First-principles data

[transition-state theory on r2SCAN+rVV10] alpha-cristobalite SiO2 (101) surface, single silanol coverage 4.9 /nm², reaction O-Zr(C5H5)(NMe2)2* + NH3 → O-Zr(C5H5)(NH2)(NMe2)* + HNMe2 (co-reactant's ligand exchange; following O-H* + ZrCp(NMe2)3 → O-Zr(C5H5)(NMe2)2* + HNMe2; the grafted Zr is bonded to one O of the surface), 1.63 nm² cell (remark: this method missed its lab check on barriers; a barrierless path may exist; a higher saddle may lie on the way; a lower path may exist; other bonds change too; the products lie above the transition state): log10 r (r in s⁻¹ per free site), from the gas phase at 1 Torr and 100 °C = 2.5, log10 r (r in s⁻¹ per free site), from the gas phase at 1 Torr and 200 °C = 2.2, log10 r (r in s⁻¹ per free site), from the gas phase at 1 Torr and 300 °C = 2.0, log10 r (r in s⁻¹ per free site), from the gas phase at 1 Torr and 400 °C = 1.8
[r2SCAN+rVV10//rev-vdW-DF2] SiH2I on Ni/Si-terminated NiSi(111) with 2.6 preadsorbed Si atoms per nm², 1.16 nm² cell (remark: the same calculation in rev-vdW-DF2 missed its lab check on clean surfaces): formation energy referenced to gas-phase SiH4, HI and H2 = -1.59 eV, change in adsorption energy relative to the clean surface (positive = weaker binding) = 0.36 eV
[r2SCAN+rVV10] a rearranged form of fluorinated wurtzite ZnO(10-10), with F, after adsorbing 4.5 HF per nm², 1.34 nm² cell (remark: a rebuilt layer, which a real surface needn't reach): average Bader atomic charge before the modification, for lifted surface O bonded to 1 of the added H = -1.27 e, mean Bader charge on the modified surface, lifted O bonded to 1 added H = -1.25 e
[ωB97M-V/C-PCM//B3LYP-D4 with no outer waters] conversion of [Ge(HO2)2(OH)4]²⁻ and H2O2 to [Ge(HO2)3(OH)3]²⁻ and H2O in the aqueous phase, ligand, in any protonation state: peroxide (remark: not checked against measurements, and ωB97M-V/SMD's mean absolute error on binding constants is 8.1 log units): logarithm of the equilibrium constant (log_10 K) at 25 °C = 2.4
[ωB97M-V//r2SCAN+rVV10] H2O on bare alpha-MoO3(010), coverage 0.77 per nm², intact: E_ads (negative for stable adsorption) = -0.34 eV
[HSE06 ΔSCF on r2SCAN geometries] hafnon (HfSiO4), Hf-site La, charge -1, atom: Hf with 8 O at 2.10 to 2.38 Å, 3.6 Å from the defect (remark: such values missed their lab check, which had only other elements; the frozen core may make Hf's shifts 10 to 20% too large): Hf 4f XPS chemical shift relative to the defect-free host = -0.31 eV
[PBE0-D3(BJ)] gas-phase reaction AlH(CH3)2 → AlH(CH3) + CH3 (remark: not checked against measurements): reaction enthalpy at 298 K = 331.9 kJ/mol, entropy of reaction at 298 K and 1 bar = 146 J/(mol K)
[r2SCAN with semicore states] a-InGaZnO (In:Ga:Zn = 4:2:3), Ga atom (bonded to 4 O at 1.81 to 1.92 Å) (the higher in coupling of 2 such), defect-free, quenched sample 4 (remark: such values missed their lab check; a learned potential made the glass): C_Q (e²qQ/h) of ⁷¹Ga = 22.4 MHz
[scalar-relativistic MP2] isolated Ti⁰–W⁰ atom pair, lowest electronic state found, relative to the separate atoms (remark: not checked against measurements; lacks spin-orbit coupling, which matters here; less sure, as one determinant describes the pair poorly): energy relative to the separated atoms at R = 1.8 Å = -3.174 eV, energy relative to the separated atoms at R = 2 Å = -0.483 eV
[r2SCAN] a-InGaZnO (In:Ga:Zn = 3:1:2), Zn atom (bonded to 4 O; to 5 O without the defect; 3.61 Å from the defect) at an O vacancy holding one H (charge -1; as H on metal; the missing O was bonded to 2 In, 1 Ga and 1 Zn; nearest metals Zn at 1.9 Å, Ga at 2.0 Å, In at 2.1 Å, In at 2.4 Å and Ga at 3.4 Å) (remark: not checked against measurements; a learned potential made the glass; it may ionize in a larger cell; metals trap two of the electrons, and in HSE06 such forms are almost never as stable as charge +1; without the cell's charged background, about 0.2 eV higher per unit of positive charge; with the core hole its sign may differ): initial-state zinc 1s core-electron binding energy minus its mean value in the film without defects = 0.43 eV, Zn 1s BE shift (initial state only, same atom, defective minus pristine) = 0.28 eV
[r2SCAN] extra Ge atom in amorphous fluorosilicate glass (SiOF) with 7% F, charge +1, mean over cells (remark: not checked against measurements; the glass is a bond-switching model): ΔE‡ for 10 Å migration from the lowest-energy site = 0.71 eV
[r2SCAN] hexagonal GaN, Ge–vacancy pair moving on the Ga sublattice, path: the lowest for long-range travel within one plane, charge -2 (remark: not checked against measurements): activation barrier for hopping = 2.63 eV
[r2SCAN+rVV10//rev-vdW-DF2] the reaction SiCl2CH3* → CH3* + SiCl2* on Ni(111) (remark: the same calculation in rev-vdW-DF2 missed its lab check): forward barrier Ea,fwd, referenced to the adsorbed reactant = 0.83 eV
[ωB97M-V//ωB97X-D3(BJ)] fragmentation of an isolated AlCl(NCO) molecule into AlCl⁻ and NCO upon electron attachment (remark: not checked against measurements): thermochemical onset at 0 K = 2.94 eV
[transition-state theory on r2SCAN+rVV10] amorphous silicon oxycarbide with 9% C and no H (modelled as Si42C10O64), reaction Si-O + H2 → Si-H + H-O of one molecule with one Si-O bond, at one 1.7 Å bond picked for a low transition state, with the attacked Si bonded to 3 O and 1 C, and the leaving O to 2 Si at an angle of 125° to the bond (remark: not checked against measurements; the glass is a bond-switching model; may be several orders of magnitude too high; no tunnelling or back reaction): log10 of the rate constant in s⁻¹ from the pre-reaction complex at 25 °C = -17.6, log10 of the rate in s⁻¹, normalized per bond, at the equilibrium gas loading for 1 bar and 25 °C = -18.9
[ωB97X-D3(BJ)] gaseous SiCl2(SMe2)⁻, doublet, in loosely held pieces, anion of: dichloro(dimethyl sulfide)silicon: d_min(Si–Cl) = 2.214 Å, distance between Si and S = 5.272 Å
[r2SCAN with HSE06 band edges] rhombohedral LaAlO3 in R-3c, Sn on La's site (remark: r2SCAN misplaces the host's 4f levels; the host's gap may be too narrow; this method missed its lab check): (+1/-1) defect level above the top of the valence band = 2.33 eV, (+1/-1) defect level below the bottom of the conduction band = 2.99 eV
[r2SCAN-D4//ωB97X-D3(BJ)] gas-phase reaction Al(CH3CH(CH3)O)(CH3)2 + cyclo[OSiH2OSiH2OSiH2OSiH2] → Al(OSiH2OSiH2OSiH2OSiH2OCH(CH3)2)(CH3)2, second reactant: a molecular model of a siloxane ring of four Si; surface modeled: silica (remark: not checked against measurements): enthalpy of the singlet transition state for step 2 of 2 relative to the separated reactants at 298 K = -89.0 kJ/mol
[ωB97X-D3(BJ)] gaseous SeS2⁻, doublet, anion of: selenium disulfide: Hirshfeld charge of the selenium atom = -0.01 e, Hirshfeld atomic charge of each S = -0.50 e, Hirshfeld spin on Se = 0.43, spin population (Hirshfeld) of each sulfur atom = 0.28
[PBEsol (partly with r2SCAN force constants) + T-matrix] BN in F-43m, F on N's site, neutral (remark: not checked against measurements; from a small supercell, whose images affect the defect strongly; rough, as a distortion around the defect is nearly unstable): phonon frequency at the scattering resonance = 5.1 THz
[LDA] anatase TiO2 co-doped with 1 Sc on Ti and 1 Cl on O sites per 8 formula units, lowest arrangement found, stress-free, space group Cm, the ideal anatase cell's axes a ≤ b, single domain at 0 K and fixed strain (remark: the same calculation in r2SCAN+rVV10 missed its lab check; functionals give different space groups; the cell is polar, so this may be a frozen ferroelectric's response): b-axis large-signal dielectric constant κ for a ±1 MV/cm field swing = 84.3, b-axis polarisation at 1 MV/cm relative to zero field = 7.38 μC/cm², energy storage density at 1 MV/cm along b = 2.97 J/cm³
[r2SCAN with a full core hole] a-InGaZnO (In:Ga:Zn = 2:1:1), O atom (neighbours In at 2.15 Å (which has 5 O), In at 2.17 Å (6 O), In at 2.18 Å (6 O), In at 2.45 Å (6 O)), defect-free, quenched sample 4, 1 eV broadening, energy scale calibrated to ZnO's measured peak (remark: such values missed their lab check; a learned potential made the glass): rising-edge energy at 0.25 Mb in the O K-edge absorption spectrum = 531.47 eV, spectral centroid Ec of the oxygen K-edge absorption in the range 528 to 548 eV = 538.42 eV, O K-edge NEXAFS peak position (1st of 3) = 533.0 eV, energy of the 2nd of 3 peaks in the O K-edge XANES = 538.3 eV, O K-edge photoabsorption peak location (no. 3 of 3) = 543.1 eV
[r2SCAN+rVV10] a single Cu adatom on Cu(100) with Cr in a quarter of its top layer (remark: not checked against measurements; the added element's arrangement is assumed): lowest hopping diffusion barrier = 0.620 eV, E_exch, barrier for swapping with a top-layer atom = 0.872 eV
[r2SCAN+rVV10] zinc blende GaN with Ca on 8.33% of the cation sites and Zr on 8.33% of the cation sites, stress-free, one quasi-random Ga40Ca4Zr4N48 cell: average Bader charge per Ga atom = 1.63 e, average Bader charge per Zr atom = 2.27 e, average Bader charge per Ca atom = 1.45 e, average Bader charge per N atom = -1.67 e
[r2SCAN+rVV10] single Cl adatom on a freestanding 1T-ZrS2 monolayer (remark: one charge is never the lowest in HSE06 (negative U); such values missed their lab check): (+1/0) defect level above the top of the valence band = 0.94 eV, (+1/0) defect level below the bottom of the conduction band = 0.60 eV, defect level ε(+1/0) with respect to the vacuum level = -5.86 eV, (0/-1) defect level above the top of the valence band = 0.25 eV, (0/-1) defect level below the bottom of the conduction band = 1.28 eV, defect level ε(0/-1) with respect to the vacuum level = -6.55 eV
[optB88-vdW//rev-vdW-DF2] the reaction CH2C* + O* → CHC* + OH* on Pt(111) (remark: not checked against measurements): reaction energy E_rxn, non-interacting separate adsorbates = 0.96 eV
[PBE0-D3(BJ)//ωB97X-D3(BJ)] the gas-phase ion-pair formation e⁻ + Ge(NCO)4 → Ge(NCO)3⁺ + NCO⁻ + e⁻ (remark: not checked against measurements): thermochemical onset at 0 K = 8.73 eV
[r2SCAN] AlCu3 in No. 59, Al_Cu–V_Cu defect complex, with the a axis shorter than b (remark: not checked against measurements; a lower path may exist): saddle-point volume minus initial-state volume for a jump along b = 2.5 Å^3, Vineyard prefactor for migration along b = 6.3 THz, absolute value of the imaginary vibrational frequency of the transition state for the hop along b = 2.5 THz
[PBEsol on rescaled r2SCAN geometries] one additional B atom incorporated in an amorphous MoN matrix, mean over cells, without zero-point energy (remark: not checked against measurements; a learned potential made the glass): solution energy at the most stable site (per atom, from α-rhombohedral B) = -0.81 eV
[rev-vdW-DF2] bare Ta(110) substrate, ordered monolayer of the thiol C12H26S (R-SH → RS* + ½ H2, R = dodecyl), 3.72 molecules per nm², 2 per cell (remark: this kind of calculation missed its lab check; such changes were mostly too negative): work function change upon coating = -2.11 eV
[r2SCAN on HSE06 geometries] beta-Si3N4 in P63/m, O on N's site next to a vacancy of N, charge +1, spin 1/2, on the N site with 3 Si at a mean 1.73 Å and the N site with 3 Si at a mean 1.74 Å, about Cs symmetry, nucleus: N with 3 Si at 1.72 to 1.74 Å, 3.52 Å from the atom with the most spin, mean of 2 alike (remark: this charge is never the stable one; in a test radical the isotropic part was over 25% off the all-electron value): isotropic part of the nitrogen-14 hyperfine tensor = 10.9 MHz, dipolar hyperfine coupling T of ¹⁴N (A∥ = A_iso + 2T) = 2.11 MHz
[r2SCAN] polar orthorhombic (Pca21) Hf0.5Zr0.5O2 with La on 3.12% of the cation sites and F on 1.56% of the anion sites, stress-free, one quasi-random Zr16Hf15LaO63F cell, single domain, axis 1 the long one and 3 along the polarization as counted from fluorite (remark: not checked against measurements): piezoelectric tensor component e33 = -1.45 C m⁻², piezoelectric tensor component e31 = -1.98 C m⁻², piezoelectric tensor component e32 = -1.65 C m⁻², piezoelectric tensor component e15 = -0.32 C m⁻², piezoelectric tensor component e24 = 0.69 C m⁻²